Simulation summary

At the HSE06-D3(BJ)//r2SCAN+rVV10 level, tricarbonyl(1,3-cyclohexadiene)ruthenium adsorbed on Si(100)-(2×1):H with one H per dimer atom (simulation cell cross-section 1.18 nm²) (remark: not checked against measurements) shows a molecular E_ads, negative for exothermic adsorption of -0.60 eV. According to r2SCAN+rVV10, the reaction O-H* + Hf(NEtMe)4 → O-Hf(NEtMe)3* + HNEtMe (first ligand exchange) on hydroxylated hexagonal La2O3(0001) at a coverage of 10.0 OH per nm² (periodic surface cell, 1.20 nm²) has a d_Hf-O (new bond, final state) of 2.19 Å. According to binary-encounter-Bethe (BEB) theory on Hartree-Fock orbitals with an ωB97M-V threshold, gaseous Si(OMe)3(StBu) (name: (tert-butanethiolato)trimethoxysilane) (remark: not checked against measurements) has a 10 eV total electron ionisation (EI) cross-section of 0.261 Å², a 12 eV total electron ionisation (EI) cross-section of 0.821 Å², a 15 eV total electron ionisation (EI) cross-section of 3.01 Å², a 20 eV total electron ionisation (EI) cross-section of 8.74 Å², a 30 eV total electron ionisation (EI) cross-section of 18.1 Å² and a 50 eV total electron ionisation (EI) cross-section of 26.5 Å². At the PBE0-D3(BJ)/SMD//B3LYP-D4 level, the aqueous cleavage of the Si-O bond of SiH-O at a corner of the cage Si4O6, whose other corners bear H (a cluster model of hydrogen silsesquioxane) by water (helped by H3PO4) (with 3 extra explicit water molecules and 1 M etchant, via an associative route other than the lowest route identified) (remark: this method missed its lab check) shows a Gibbs energy of activation at 25 °C taken as the largest increase from the reactants or any preceding minimum of 47.2 kJ/mol. At the rev-vdW-DF2 level, the reaction Al(CH3CH(CH2)CH3)2(Me-amd)* → Al(CH3CH(CH2)CH3)2* + Me-amd* on Al-terminated θ-CuAl2(001) (Me-amd: N,N'-dimethylacetamidinate) (remark: this method missed its lab check; the path may rise further; only an estimate, as no saddle converged) shows an intrinsic activation energy of the surface step, from the adsorbed reactant of 0.95 eV and an E_TS relative to the gas-phase reactant of -0.97 eV. According to RPBE//rev-vdW-DF2, the reaction of Al(N(CH3)2)3* with TiCl4* to form Al(N(CH3)2)3Cl* and TiCl3* on Al-terminated Al3Ti(110) (remark: this method puts whole depositions too far uphill) has a reaction energy E_rxn, non-interacting separate adsorbates of 0.60 eV. According to DFT-r2SCAN, the aluminum vacancy (V(Al)) in Ni2Al3 intermetallic (space group P-3m1, no. 164) (Al site, Wyckoff position 2d) has a relaxation volume in a 180-site supercell of -3.4 Å^3 and a shortest vacancy–Ni distance of 2.40 Å. According to HSE06 on r2SCAN geometries, an In atom (neighbours O at 2.05, 2.10, 2.15, 2.18 and 2.26 Å; nearest metal Zn at 3.06 Å; 5.45 Å from the defect) at an O vacancy (charge +1; the missing O was bonded to 3 Zn; nearest metals Zn at 1.9 Å, Zn at 1.9 Å, Zn at 2.5 Å, Zn at 3.0 Å and Zn at 3.0 Å) in a-In–Ga–Zn–O with cation ratio In:Ga:Zn = 1:1:4 (remark: not checked against measurements; a learned potential made the glass; it may ionize in a larger cell; this method's Ga and In couplings were 30 to 70% too small in two measured radicals; the isotropic part lacks core polarization; this form is never the stable one in HSE06) has an isotropic ¹¹⁵In HFCC of 134 MHz, a smallest-magnitude eigenvalue of the In-115 hyperfine matrix of 132 MHz, a principal hyperfine parameter A_ii of ¹¹⁵In (second largest in magnitude) of 132 MHz and an A_max(¹¹⁵In) (hyperfine principal value of largest magnitude) of 138 MHz. At the DFT-HSE06 level, a technetium substitutional (Tc(C)) in carbon (C) (space group Fd-3m, no. 227) (global-minimum configuration found for each charge state) shows a (1+/0) thermodynamic transition level above the valence band edge of 1.19 eV, a ∂(ε(+1/0) − E_VBM)/∂P of -1 meV/GPa and a ∂(E_CBM − ε(+1/0))/∂P of 6 meV/GPa. At the transition-state theory on r2SCAN+rVV10 level, H2 adsorbed on a full inhibitor layer of methanesulfonic acid (bound by MeSO3H + OH* → CH3SO3* + H2O; 0.7 per nm²) on methylated amorphous SiO2 (a model of SiOCH), with 2.8 Si-CH3 and 1.4 OH per nm² (1.45 nm² cell, gas at 10 Pa) (remark: this method missed its lab check on layers' densities and losses; one patch of a glass that a learned potential made; the slab may have a lower form) shows a log₁₀ of the equilibrium fractional surface coverage of the undissociated molecule at 250 °C, reactions excluded of -6.9. At the PBEsol ΔSCF on r2SCAN+rVV10 geometries level, a C atom (bonded to 3 H and O) of intact adsorbed SiMe3(OMe) on clean (010) face of orthorhombic NiSi (Pnma, shortest axis b) (adsorbate coverage of 0.89 per nm²) (remark: its lab check passed, but had no case like this; the thin slab distorts; the surface is metastable, as it has a lower form) shows a C 1s core-electron binding energy (CEBE) from E_F on a scale anchored to one measured line of 286.72 eV. According to scalar-relativistic MP2, the phosphorus–platinum neutral-atom pair in isolation (lowest-lying state found, central collision (b = 0), energy in the centre-of-mass frame) (remark: not checked against measurements; lacks spin-orbit coupling, which matters here) has a distance of closest approach r_0 at E = 1 eV of 1.603 Å, a distance of closest approach r_0 at E = 3 eV of 1.554 Å, a distance of closest approach r_0 at E = 10 eV of 1.441 Å, a distance of closest approach r_0 at E = 30 eV of 1.274 Å and a distance of closest approach r_0 at E = 100 eV of 1.043 Å. According to r2SCAN on PBEsol geometries, randomly distributed substitutional Al on Cu sites in copper (Cu) (space group Fm-3m, no. 225) (concentration of 5.8 per 100 host sites) has a N(E_F) of 0.27 states/(eV atom). According to r2SCAN+rVV10, the reaction Si-C + HCl → Si-Cl + H-C of one molecule with one Si-C bond in hybrid organosilica glass (SiCOH) with CH2 substituted for one in four bridging oxygens (simulation cell Si32C16O48H32) (in the activated complex, from one site chosen for its low-lying saddle point, scissile bond 1.87 Å, target Si with a first shell of 2 O and 2 C, leaving C with 2 H and 2 Si at 108°, 108° and 120° to the scissile bond) (remark: the glass is a bond-switching model) has a q_Bader(attacked Si) of 2.97 e, a Bader charge on the leaving C atom of -0.82 e, a QTAIM charge of the molecule's Cl atom of -0.76 e and a Bader charge of the transferred hydrogen of -0.05 e. At the r2SCAN with semicore states level, an O atom (bonded to 4 Zn at 1.88 to 1.99 Å) in amorphous InZnO_x (In/Zn = 1/1) (pristine structure from quench run 3) (remark: such values missed their lab check; a learned potential made the glass) shows a ¹⁷O quadrupolar coupling constant C_Q of 1.63 MHz. At the ωB97X-D3(BJ) level, the gas-phase ligand exchange ZnCl2 + BH3 → ZnHCl + BH2Cl shows a Zn-H bond length in the first product (bond formed by the reaction) of 1.52 Å, a Mayer bond order between the newly bonded Zn and H atoms in the first product of 0.96 and a Hirshfeld charge q(Zn) in the first product of 0.45 e. At the r2SCAN+rVV10 on rescaled PBEsol geometries level, the close-packed A-step edge (square microfacet) on the (111) face of iridium (Ir) (space group Fm-3m, no. 225) (unreconstructed, monatomic step, from vicinal (223), terrace width 11.0 Å) (remark: this method missed its lab check) shows an energy to form one repeat length of step edge of 725 meV and a step line energy of 266.5 meV/Å. At the transition-state theory on HSE06-D3(BJ)//r2SCAN+rVV10 level, the reaction O-H* + HfCp(OMe)3 → O-Hf(OMe)3* + CpH (HfCp(OMe)3 = (cyclopentadienyl)trimethoxohafnium) on β-Si3N4(0001) surface terminated with 6.0 OH nm⁻² and 6.0 NH nm⁻² (at a gas pressure of 10 Pa, in a 1.50 nm² simulation cell) (remark: r2SCAN+rVV10 missed its lab check on sticking probabilities; a higher saddle may lie on the way; the slab has a lower form; with estimated vibrations) shows a log10 of the net rate per site in s⁻¹ at 150 °C, ignoring competing reactions of -3.8, a log10 of the net rate per site in s⁻¹ at 250 °C, ignoring competing reactions of -4.0, a log10 of the net rate per site in s⁻¹ at 350 °C, ignoring competing reactions of -4.1 and a log10 of the net rate per site in s⁻¹ at 450 °C, ignoring competing reactions of -4.2. At the HSE06 (partly with r2SCAN force constants) + T-matrix and Boltzmann transport level, substitutional beryllium on the boron site (Be(B)) in cubic boron monoarsenide (space group F-43m, no. 216) (1×10²⁰ cm⁻³ of defects in the -1 charge state, neglecting phonon-carrier scattering) (remark: the same calculation in r2SCAN missed its lab check on dopants that give free carriers) shows a phonon heat conductivity at a temperature of 200 K of 413 W/(m·K), a phonon heat conductivity at a temperature of 400 K of 266 W/(m·K) and a phonon heat conductivity at a temperature of 600 K of 204 W/(m·K). According to r2SCAN+rVV10, an unsupported (100) nanosheet comprising 8 cationic layers of orthorhombic Pca21-Hf0.5Zr0.5O2 (pristine surfaces, after in-plane lattice relaxation, polar axis [001], Hf and Zr occupying alternate planes, areas and face polarity assigned from the unrelaxed cut) (remark: this method missed its lab check; the film left that phase as it relaxed, and what it became depends on the search) has an interlayer relaxation between cation layers 7 and 8 relative to the bulk (numbered from the positive polar surface) of -6.2 %. At the LAK on r2SCAN geometries level, an O atom (bonded to 3 In and 1 Zn; 3.84 Å from the defect) at interstitial H (charge -1; as H on metal; nearest metals In at 1.8 Å, In at 2.9 Å, Zn at 3.3 Å, In at 3.4 Å and Zn at 3.5 Å) in amorphous InGaZnO4 of low density (5.24 g/cm³) (remark: such values missed their lab check; a learned potential made the glass; usually not the lowest form at this charge) shows a ¹⁷O quadrupolar coupling constant C_Q of -2.52 MHz. According to DFT-PBEsol, Ru at the Σ5 (210)[001] symmetric tilt grain boundary in fcc Rh (one solute atom per 0.81 nm²) (remark: the same calculation in r2SCAN missed its lab check) has a solute binding energy at the most stable site relative to a substitutional site in bulk Rh, negative if bound of -0.05 eV. At the rev-vdW-DF2 level, SiFI2* → SiI2* + F* on the Si-terminated TaSi2(10-12) surface (remark: not checked against measurements) shows a reaction energy E_rxn, non-interacting separate adsorbates of 0.27 eV. At the CCSD(T)//ωB97X-D3(BJ) level, the RuF2(CO) + CO dissociation channel of the isolated RuF2(CO)2 molecule (remark: not checked against measurements; a ground state's spin is unsure) shows a BDE(0 K) of 1.31 eV.